Computed values

TaCuLi2Se4 (P-42m) by r²SCAN+rVV10 -> VB1–VB2 splitting 0.00 eV
ZnPt2 (I4/mmm) by r²SCAN -> imaginary part of the dielectric constant due to interband transitions at 0.5 eV 19, imaginary part of the dielectric constant due to interband transitions at 0.75 eV 29, imaginary part of the dielectric constant due to interband transitions at 1 eV 23, imaginary part of the dielectric constant due to interband transitions at 1.25 eV 21, imaginary part of the dielectric constant due to interband transitions at 1.5 eV 18, imaginary part of the dielectric constant due to interband transitions at 2 eV 16
C9H7N7 (Pc) by r²SCAN+rVV10 -> computed volume deformation potential of the minimum direct band gap 0.59 eV, inverse volume compressibility 16.6 GPa
Zn2IrNi6 (C2/m) by r²SCAN -> Drude plasma energy ħΩ_p 3.78 eV, vF,rms 2.68 ×10⁵ m/s, bulk resistivity × electron mean free path 10.5 ×10⁻¹⁶ Ω m², lowest free-carrier plasma energy 2.81 eV, Drude plasma energy (maximum over directions) 4.84 eV, product of bulk resistivity and mean free path (ρ0λ) along the optimal axis 6.23 ×10⁻¹⁶ Ω m²
La4CoSn2 (I4/mmm) by r²SCAN -> single-crystal elastic constant C11 93.1 GPa, single-crystal elastic constant C12 33.4 GPa, single-crystal elastic constant C13 30.5 GPa, single-crystal elastic constant C33 103 GPa, single-crystal elastic constant C44 23.2 GPa, single-crystal elastic constant C66 30.0 GPa
Y8Ge3AsTe3 (R-3m) by r²SCAN+rVV10 -> Y 4d projected DOS at the Fermi level (states/eV per Y atom) 0.45, Ge 4s projected DOS at the Fermi level (states/eV per Ge atom) 0.002, Ge 4p projected DOS at the Fermi level (states/eV per Ge atom) 0.089, As 4s projected DOS at the Fermi level (states/eV per As atom) 0.005, As 4p projected DOS at the Fermi level (states/eV per As atom) 0.011, Te 5s projected DOS at the Fermi level (states/eV per Te atom) 0.002
AgBi2SnSe5 (Cmc21) by r²SCAN+rVV10 (remark: metallic, and in good metals electrons carry most of the heat) -> B/G ratio 3.61, longitudinal speed of sound 2.69 km/s, transverse sound velocity 1.21 km/s, average speed of sound 1.36 km/s, T_Debye 135 K, κL,min 0.32 W m⁻¹ K⁻¹
HoBaLiS3 (Cmcm) by r²SCAN -> Li–S nearest-neighbor distance 2.37 Å, Ho–S nearest-neighbor distance 2.71 Å, Ba–S nearest-neighbor distance 3.16 Å